Calculated properties

Compound & System & Theory & Remark & Result \\
\hline
Si(100)-(2×1), with one Cl on each dimer atom & etch step (*Ge)2SiCl2 + Cl2(g) → (*Ge)SiCl3 + *GeCl (Cl2 breaking the Si-Ge back bond; once the site has reacted with 1 Cl2; Ge in place of two of the site's Si neighbours), 1.18 nm² cell & r2SCAN+rVV10 & includes the strain of a crowded layer & zero-point vibrational energy correction to the barrier from the adsorbed state 0.00 eV; zero-point energy correction to the transition-state energy, relative to the separated reactants 0.01 eV; zero-point energy contribution to the adsorption energy prior to reaction 0.01 eV; ZPE(product) − ZPE(separated reactants) 0.04 eV \\
otherwise clean Si(001)-2×1, with its top layer of Ge & reaction SiHCl2* → SiHCl* + Cl* (decomposition of an adsorbed fragment; the group's Cl moves to a surface Ge atom that is three or more bonds from its site, and its Si atom bonds to a surface Ge atom that is two bonds from its site) at the two atoms of one dimer (Ge-SiHCl2 and Ge-H), 2.36 nm² cell & r2SCAN+rVV10 & - & zero-point correction to the activation barrier -0.02 eV \\